DFT results

Q: What does DFT-r2SCAN give for vanadium monoselenide (VSe) [#194]?
A: The elastic shear modulus is 52 GPa and the Young's modulus is 128 GPa.

Q: What does DFT-r2SCAN give for Ba1 Cu1 La1 S3 [#62]?
A: The elastic shear modulus is 35 GPa and the Young's modulus is 89 GPa.

Task: estimate the DFT-r2SCAN result for Hf1 O4 Zn2 [#12].
Answer: elastic shear modulus 49 GPa and Young's modulus 127 GPa

Task: estimate the DFT-r2SCAN result for Al7 Ca3 Cu2 [#166].
Answer: elastic shear modulus 53 GPa and Young's modulus 128 GPa